DFT results

Ca3Fe6Sn2O16 in Pm, monoclinic, 119Sn nuclear gamma resonance (NGR) spectrum by r²SCAN → ⟨δ⟩ relative to CaSnO3 or SnO2 0.23 mm/s
NbSn in Cmcm, orthorhombic, 119Sn nuclear gamma resonance (NGR) spectrum by r²SCAN → ⟨δ⟩ relative to CaSnO3 or SnO2 1.83 mm/s
Sr2Pt3InSn4 in P-4m2, tetragonal, 119Sn nuclear gamma resonance (NGR) spectrum by r²SCAN → ⟨δ⟩ relative to CaSnO3 or SnO2 1.75 mm/s
stannous sulfide in P212121, orthorhombic, 119Sn nuclear gamma resonance (NGR) spectrum by r2SCAN+rVV10 → ⟨δ⟩ relative to CaSnO3 or SnO2 3.27 mm/s
Ba2SrPt4Sn3 in P-4m2, tetragonal, 119Sn nuclear gamma resonance (NGR) spectrum by r²SCAN → ⟨δ⟩ relative to CaSnO3 or SnO2 1.77 mm/s
La2MgPt3Sn4 in P-4m2, tetragonal, 119Sn nuclear gamma resonance (NGR) spectrum by r²SCAN → ⟨δ⟩ relative to CaSnO3 or SnO2 1.64 mm/s
SrPtAuSn2 in P4/nmm, tetragonal, 119Sn nuclear gamma resonance (NGR) spectrum by r²SCAN → ⟨δ⟩ relative to CaSnO3 or SnO2 1.78 mm/s
Ca2CuSn3 in Pmm2, 119Sn Mössbauer spectrum by r²SCAN → ⟨δ⟩ relative to CaSnO3 or SnO2 1.90 mm/s